{"compound": "In3 S1 Se2", "space_group": "Cm, No. 8", "method": "r2SCAN+D3(BJ)", "mean electron effective mass [electron masses]": 0.14}
{"compound": "InAl2B3N6", "space_group": "Cm", "method": "GGA-PBE", "mean electron effective mass [electron masses]": 0.50}
{"compound": "α-MoTe2", "system": "sheet, 1 monolayer", "method": "rev-vdW-DF2", "mean electron effective mass [electron masses]": 0.58}
{"compound": "ordered CdTe0.5S0.5", "space_group": "P-4m2, No. 115", "method": "r2SCAN+D3(BJ)", "mean electron effective mass [electron masses]": 0.11}
{"compound": "ordered As2S1.5Se1.5", "space_group": "Cm, No. 8", "method": "PBEsol+D3(BJ)", "mean electron effective mass [electron masses]": 0.26}
{"compound": "ordered Ga1.5Al0.5O3", "space_group": "Cm, No. 8", "method": "GGA-PBE", "mean electron effective mass [electron masses]": 0.28}
{"compound": "Re1 S3 Te1 V1", "space_group": "Pmn2_1, No. 31", "system": "sheet, 1 monolayer", "method": "SCAN", "mean electron effective mass [electron masses]": 0.55}
{"compound": "Cd2Bi2O4BrCl", "space_group": "Pm", "method": "PBE+D3", "mean electron effective mass [electron masses]": 0.58}
{"compound": "AlInB4N6", "space_group": "Cm", "method": "GGA-PBE", "mean electron effective mass [electron masses]": 0.52}
{"compound": "tetradymite (Bi2Te2S)", "space_group": "R-3m", "system": "sheet, 1 layer", "method": "r2SCAN+D3(BJ)", "mean electron effective mass [electron masses]": 0.11}
{"compound": "δ-GaSe", "space_group": "P6_3mc, No. 186", "measured": "GaSe (phase not stated): electron mass 1.6 m_e (along c, indirect-gap conduction band minimum)", "method": "DFT-LDA", "mean electron effective mass [electron masses]": 0.10}
{"compound": "WMoSe4", "space_group": "Pmma", "system": "sheet, 4 layers", "method": "optB88-vdW", "mean electron effective mass [electron masses]": 0.71}
{"compound": "HfSiC2", "space_group": "P3m1", "method": "r²SCAN", "mean electron effective mass [electron masses]": 0.35}
{"compound": "perovskite KMgF3", "space_group": "Pm-3m", "method": "r2SCAN+D3(BJ)", "mean electron effective mass [electron masses]": 0.52}
{"compound": "ordered Mg0.5Zn0.5Se", "space_group": "P3m1, No. 156", "method": "PBEsol+D3(BJ)", "mean electron effective mass [electron masses]": 0.12}
{"compound": "ordered LiTa0.5Nb0.5O3", "space_group": "C2, No. 5", "method": "GGA-PBEsol", "mean electron effective mass [electron masses]": 1.67}